{"compound": "VFeCoAl", "space_group": "F-43m", "method": "r2SCAN meta-GGA", "formation energy per atom [eV/atom]": -0.31}
{"compound": "VCr3", "space_group": "Fm-3m", "method": "r2SCAN+rVV10", "volume per atom [Å^3/atom]": 11.6}